Simulation summary

[r2SCAN on r2SCAN+rVV10 geometries] (0001)-oriented α-Al₂O₃ with its surface hydroxylated to 15.3 bridging OH per nm², O atom (in C3H8AlO2; bonded to H and Al) of the adsorbed product of the step O-AlMe(OiPr)* + H2O → O-Al(OH)(OiPr)* + CH4 (earlier: AlMe2(OiPr) monomer binds at O-H and loses Me as CH4), coverage 0.73 per nm² (remark: the product may have lower forms): Bader electrons gained by the adsorbate upon core-hole creation (overestimates the charge transfer) = 0.13